The gallium–vacancy complex (GaZr–VO) in m-O2Zr (charge -2, spin 1/2, on the O site with 3 Zr at a mean 2.09 Å, about C1 symmetry, nucleus: Zr with 7 O at 2.09 to 2.27 Å, 3.36 Å from the atom with the most spin) was studied in HSE06 (remark: hardly checked against measurements for such a metal; much of the isotropic part may be the PAW potential's error; the isotropic part is numerically unsure by about 3 MHz; the orbital term is left out, and may be large; the isotropic part lacks core polarization), where its isotropic ⁹¹Zr hyperfine coupling a equals 16.4 MHz.